First-principles data

amorphous In-Ga-Zn oxide (In:Ga:Zn = 1:1:2), Ga atom (neighbours O at 1.82, 1.85 and 1.89 Å; H at 1.56 Å; nearest metal Ga at 2.97 Å; 1.56 Å from the defect) at interstitial H (charge -1; as H on metal; nearest metals Ga at 1.6 Å, Zn at 2.1 Å, Ga at 2.6 Å, Zn at 2.7 Å and Ga at 3.1 Å) / HSE06 on r2SCAN geometries (remark: such values missed their lab check; a learned potential made the glass; usually not the lowest form at this charge) / ⁷¹Ga NMR quadrupolar coupling parameter C_Q: -16.5 MHz / η (EFG): 0.38
bare Ru(0001), C atom (in C2H5Ga; bonded to 3 H and C) of reacted GaEt3 (split into C2H5Ga (on Ru) and 2 × C2H5 (on Ru)), coverage 0.99 per nm² / r2SCAN ΔSCF on r2SCAN+rVV10 geometries (remark: its lab check passed, but had no case like this; other products may be lower; the hole is probably overscreened in this small cell; a charge-transfer final state, so the main line may lie higher) / C 1s XPS peak position on a Fermi-referenced binding-energy scale calibrated with one measured line: 284.73 eV
hydroxylated monoclinic HfO2(-111), with 2.3 terminal OH and 2.3 bridging OH per nm², surface Hf atom (bonded to 6 O, and to O of the adsorbate; 1.8 Å below the adsorbate-free surface's top heavy atom; one of 2 alike) beside reacted CF3COOH (split into C2F3O2 (on Hf) and H (on O)), coverage 0.76 per nm² / HSE06 ΔSCF on r2SCAN+rVV10 geometries (remark: its lab check passed, but had no case like this; its calibration, in a metal, may not carry over; other products may be lower; less sure for a transition metal in a compound) / Hf 4f7/2 core-electron binding energy (CEBE) from the adsorbate-free substrate's vacuum level on a scale anchored to one measured line: 21.48 eV
In-substituted wurtzite GaN (8.33% cation-site substitution), (0001) film, +1% biaxial strain, one Ga44In4N48 SQS, single-domain / DFT-r2SCAN (remark: the same calculation in r2SCAN+rVV10 missed its lab check) / d33,eff of a clamped film along the film normal: 2.52 pm/V